Simulation summary

Q: What does PBEsol on HSE06 geometries give for the model's 66 C atoms bonded to four Si in the 4H-SiC in a stack of SiO2/4H-SiC(11-20) system with nitrogen incorporation (remark: atoms' shifts narrowly missed their lab check; one small model of the interface)?
A: The mean initial-state C 1s binding-energy shift (relative to the mean line inside the 4H-SiC) is 0.03 eV, the lowest initial-state C 1s binding-energy shift (relative to the mean line inside the 4H-SiC) is -0.27 eV and the highest initial-state C 1s binding-energy shift (relative to the mean line inside the 4H-SiC) is 0.62 eV.